crystal	system	method	remark	adsorption energy of the reactant before it reacts (negative values mean binding) [eV]
bare AlN(10-10)	reaction HfCl4 → HfCl3* + Cl* (dissociative adsorption), 0.93 nm² cell	ωB97M-V//r2SCAN+rVV10	not checked against measurements	-5.31